{"compound": "Al7SrP", "space_group": "I4mm", "method": "DFT (r2SCAN)", "fraction of incident solar radiation absorbed by a flat surface [%]": 25, "Q_LSP (−ε′/ε″) at 532 nm": 0.62, "reflectivity R(λ = 532 nm) [%]": 71, "daylight transmittance at a film thickness of 10 nm [%]": 10, "532 nm reflectivity contrast between light polarizations [points]": 9}
{"compound": "SnAu2Y", "space_group": "Fm-3m", "system": "wavelength: 633, thickness: 10", "method": "DFT (PBE)", "minimum plasma frequency over polarization directions [eV]": 6.42, "reflectivity R(λ = 633 nm) [%]": 67, "Q_LSP (−ε′/ε″) at 633 nm": 0.70, "L* colour parameter": 84, "redness (a*)": -1, "color coordinate b*": 10}
{"compound": "NaHS", "space_group": "P21/m", "method": "hybrid DFT (HSE06)", "calculated energy gap [eV]": 4.42}
{"compound": "MgAgLuS3", "space_group": "P3m1", "method": "DFT (r2SCAN)", "calculated Kane energy E_P of the lowest direct interband transition [eV]": 0.00}
{"compound": "KSb3O4Cl2", "space_group": "Amm2", "method": "the Bethe-Salpeter equation (on r2SCAN's bands)", "total oscillator strength density of the lowest-lying bright exciton [per nm³]": 0.21, "singlet–triplet energy gap ΔE_ST [meV]": 177.2, "oscillator strength of the first bright exciton along its strongest polarization direction [per nm³]": 0.6, "BSE binding energy of the lowest singlet exciton [eV]": 0.323, "energy separation from S_1 to the first bright excitonic state [meV]": 0.000, "E(first non-dark singlet) − E(S_1) [meV]": 0.000}
{"compound": "MnCoAs", "space_group": "Pnma", "method": "DFT (r2SCAN)", "volume per atom [A^3/atom]": 13.3}
{"compound": "Li6MgBr6Cl2", "space_group": "Fm-3m", "method": "DFT (r2SCAN)", "calculated energy gap [eV]": 5.78}
{"compound": "GaCaSi", "space_group": "P6_3/mmc", "method": "DFT (r2SCAN)", "total magnetic moment per atom [μB/atom]": 0.00}